HSE06+SOC run on GaSb/AlSb on AlP0.0625Sb0.9375(001) finished: CBM of AlSb relative to GaSb = 0.446 eV, VBM of GaSb relative to AlSb = 0.461 eV, calculated bandgap of GaSb = 0.568 eV, calculated bandgap of AlSb = 1.48 eV; vs expt.: the interface of GaSb with AlSb: conduction band offset 0.51 eV (in size, (100) face, AlSb on GaSb(100), photoemission), valence band offset 0.4 eV (in size, superlattice, photoemission)
HSE06+SOC run on junction between InGaP (50% In) and In0.0625Al0.5Ga0.4375P (substrate: GaAs(001)) finished: CBM of In0.0625Al0.5Ga0.4375P relative to In0.5Ga0.5P = -0.208 eV, VBM of In0.5Ga0.5P relative to In0.0625Al0.5Ga0.4375P = 0.128 eV, calculated bandgap of In0.5Ga0.5P = 1.94 eV, calculated bandgap of In0.0625Al0.5Ga0.4375P = 1.86 eV
HSE06+SOC run on junction between InAlSb (18.75% In) and AlSb (substrate: InAs(110)) finished: CBM of AlSb relative to In0.1875Al0.8125Sb = 0.0925 eV, VBM of In0.1875Al0.8125Sb relative to AlSb = 0.163 eV, calculated bandgap of In0.1875Al0.8125Sb = 1.11 eV, calculated bandgap of AlSb = 1.36 eV
HSE06+SOC run on junction between Zn0.75Cd0.25S0.8125Te0.1875 and Zn0.625Cd0.375S0.4375Se0.5625 (substrate: GaAs(001)) finished: CBM of Zn0.625Cd0.375S0.4375Se0.5625 relative to Zn0.75Cd0.25S0.8125Te0.1875 = -0.195 eV, VBM of Zn0.75Cd0.25S0.8125Te0.1875 relative to Zn0.625Cd0.375S0.4375Se0.5625 = 0.234 eV, calculated bandgap of Zn0.75Cd0.25S0.8125Te0.1875 = 2.12 eV, calculated bandgap of Zn0.625Cd0.375S0.4375Se0.5625 = 2.16 eV
HSE06+SOC run on junction between CdMgTe (18.75% Cd) and Hg0.6875Cd0.125Mg0.1875Te (substrate: CdTe(001)) finished: CBM of Hg0.6875Cd0.125Mg0.1875Te relative to Cd0.1875Mg0.8125Te = -1.39 eV, VBM of Cd0.1875Mg0.8125Te relative to Hg0.6875Cd0.125Mg0.1875Te = -0.734 eV, calculated bandgap of Cd0.1875Mg0.8125Te = 2.54 eV, calculated bandgap of Hg0.6875Cd0.125Mg0.1875Te = 0.414 eV
HSE06+SOC run on junction between ZnCdSe (56.25% Zn) and CdMgSe (12.5% Cd) (substrate: InP(001)) finished: CBM of Cd0.125Mg0.875Se relative to Zn0.5625Cd0.4375Se = 0.674 eV, VBM of Zn0.5625Cd0.4375Se relative to Cd0.125Mg0.875Se = 0.698 eV, calculated bandgap of Zn0.5625Cd0.4375Se = 1.78 eV, calculated bandgap of Cd0.125Mg0.875Se = 3.15 eV
HSE06+SOC run on junction between AlGaAs (68.75% Al) and Ge (substrate: GaAs(110)) (remark: this method failed a lab check: barrier for electrons) finished: CBM of Ge relative to Al0.6875Ga0.3125As = -0.195 eV
HSE06+SOC run on GaSb/In0.0625Ga0.9375As0.125Sb0.875 on GaSb(110) finished: CBM of In0.0625Ga0.9375As0.125Sb0.875 relative to GaSb = -0.237 eV, VBM of GaSb relative to In0.0625Ga0.9375As0.125Sb0.875 = 0.0205 eV, calculated bandgap of GaSb = 0.593 eV, calculated bandgap of In0.0625Ga0.9375As0.125Sb0.875 = 0.377 eV
HSE06+SOC run on junction between HgCdTe (43.75% Hg) and CdTe (substrate: CdTe(001)) finished: CBM of CdTe relative to Hg0.4375Cd0.5625Te = 0.526 eV, VBM of Hg0.4375Cd0.5625Te relative to CdTe = 0.225 eV, calculated bandgap of Hg0.4375Cd0.5625Te = 0.516 eV, calculated bandgap of CdTe = 1.27 eV
HSE06+SOC run on In0.5Ga0.5As/Al0.5625Ga0.4375As0.5625Sb0.4375 on In0.25Al0.75As(001) finished: CBM of Al0.5625Ga0.4375As0.5625Sb0.4375 relative to In0.5Ga0.5As = 0.821 eV, VBM of In0.5Ga0.5As relative to Al0.5625Ga0.4375As0.5625Sb0.4375 = -0.114 eV, calculated bandgap of In0.5Ga0.5As = 0.727 eV, calculated bandgap of Al0.5625Ga0.4375As0.5625Sb0.4375 = 1.43 eV
HSE06+SOC run on junction between GaAs0.0625P0.75Sb0.1875 and AlGaP (6.25% Al) (substrate: GaP(001)) finished: CBM of Al0.0625Ga0.9375P relative to GaAs0.0625P0.75Sb0.1875 = 0.106 eV, VBM of GaAs0.0625P0.75Sb0.1875 relative to Al0.0625Ga0.9375P = 0.714 eV, calculated bandgap of GaAs0.0625P0.75Sb0.1875 = 1.41 eV, calculated bandgap of Al0.0625Ga0.9375P = 2.22 eV
HSE06+SOC run on junction between In0.4375Al0.125Ga0.4375P and GaAs (substrate: GaAs(110)) finished: CBM of GaAs relative to In0.4375Al0.125Ga0.4375P = -0.279 eV, VBM of In0.4375Al0.125Ga0.4375P relative to GaAs = -0.537 eV, calculated bandgap of In0.4375Al0.125Ga0.4375P = 2.12 eV, calculated bandgap of GaAs = 1.30 eV
HSE06+SOC run on junction between In0.0625Al0.9375As0.4375P0.5625 and AlAsP (31.25% P) (substrate: GaAs0.875Sb0.125(001)) finished: CBM of AlAs0.6875P0.3125 relative to In0.0625Al0.9375As0.4375P0.5625 = 0.0514 eV, VBM of In0.0625Al0.9375As0.4375P0.5625 relative to AlAs0.6875P0.3125 = -0.0460 eV, calculated bandgap of In0.0625Al0.9375As0.4375P0.5625 = 1.83 eV, calculated bandgap of AlAs0.6875P0.3125 = 1.84 eV
HSE06+SOC run on In0.1875Al0.625Ga0.1875P/GaAs0.3125P0.6875 on GaAs(001) finished: CBM of GaAs0.3125P0.6875 relative to In0.1875Al0.625Ga0.1875P = 0.215 eV, VBM of In0.1875Al0.625Ga0.1875P relative to GaAs0.3125P0.6875 = -0.559 eV, calculated bandgap of In0.1875Al0.625Ga0.1875P = 2.00 eV, calculated bandgap of GaAs0.3125P0.6875 = 1.66 eV
HSE06+SOC run on junction between InGaAs (43.75% In) and GaAs (substrate: GaAs(001)) finished: CBM of GaAs relative to In0.4375Ga0.5625As = 0.357 eV, VBM of In0.4375Ga0.5625As relative to GaAs = 0.163 eV, calculated bandgap of In0.4375Ga0.5625As = 0.784 eV, calculated bandgap of GaAs = 1.30 eV
HSE06+SOC run on junction between InGaSb (43.75% In) and AlGaSb (87.5% Al) (substrate: In0.25Al0.75Sb(001)) finished: CBM of Al0.875Ga0.125Sb relative to In0.4375Ga0.5625Sb = 0.646 eV, VBM of In0.4375Ga0.5625Sb relative to Al0.875Ga0.125Sb = 0.382 eV, calculated bandgap of In0.4375Ga0.5625Sb = 0.256 eV, calculated bandgap of Al0.875Ga0.125Sb = 1.28 eV